When CoLaSi2 (Cmcm, No. 63) is calculated with HSE06 hybrid DFT, the electronic DOS in a window of about ±0.2 eV centered on the Fermi energy is 0.361 states/eV per atom, the degree of spin polarisation around EF is 4.90 % and the maximum spin magnetic moment on a single atom is 1.067 Bohr magnetons.

When AlAgS2 (P4_2/m, No. 84) is calculated with GGA-PBEsol, the θD^el is 150.9 K.